{"compound": "Bi3W2SbO12", "space_group": "P1", "system": "temperature: 900, doping: 19", "method": "r2SCAN's bands with HSE06's correction to the gap (without spin-orbit coupling)", "calculated band gap of the bands used, negative for an overlap [eV]": 2.80}